r2SCAN predicts that Ba-doped polar orthorhombic Hf₀.₅Zr₀.₅O₂ (Pca2₁) with Ba on 6.25% of cation sites and charge-compensating vacancies on 3.12% of O sites ((001) film, 0% biaxial strain, Hf₁₅Zr₁₅Ba₂O₆₂ SQS cell, single domain, axis 1 = long axis, axis 3 ∥ P (fluorite reference)) (remark: not checked against measurements) has an elastic constant C44 of 85 GPa, an elastic constant C55 of 73 GPa and an elastic constant C66 of 99 GPa.

PBEsol predicts that Hf₀.₅Zr₀.₅O₂:Se in the polar Pca21 orthorhombic phase, 1.56% anion-site substitution (cell and ions relaxed to zero stress, single Hf₁₆Zr₁₆O₆₃Se SQS cell, single-domain state, 1 along the long axis, 3 along P measured from the fluorite phase) (remark: not checked against measurements) has an elastic constant C44 of 81 GPa, an elastic constant C55 of 85 GPa and an elastic constant C66 of 115 GPa.

HSE06 predicts that polar orthorhombic (Pca21) HfO2 with Sc on 6.25% of the cation sites and P on 6.25% of the cation sites (stress-free, one quasi-random Hf28Sc2P2O64 cell, single domain, axis 1 the long one and 3 along the polarization as counted from fluorite) (remark: not checked against measurements) has an elastic constant C44 of 76 GPa, an elastic constant C55 of 26 GPa and an elastic constant C66 of 83 GPa.

r2SCAN+rVV10 predicts that Pca2₁ HfO₂ with Sr on 6.25% and W on 6.25% of the cation sites (cell and ions relaxed to zero stress, single Hf₂₈Sr₂W₂O₆₄ SQS cell, single-domain state, 1 along the long axis, 3 along P measured from the fluorite phase) (remark: not checked against measurements) has an elastic constant C44 of 89 GPa, an elastic constant C55 of 85 GPa and an elastic constant C66 of 122 GPa.

PBEsol gives polar orthorhombic (space group No. 29) HfO₂ co-substituted with Y (12.5% of cation sites) and Ge (6.25% of cation sites) plus compensating O-site vacancies (3.12% of O sites) (cell and ions relaxed to zero stress, single Hf₂₆Y₄Ge₂O₆₂ SQS cell, single-domain state, 1 along the long axis, 3 along P measured from the fluorite phase) (remark: not checked against measurements) an elastic constant C44 of 55 GPa, an elastic constant C55 of 63 GPa and an elastic constant C66 of 93 GPa.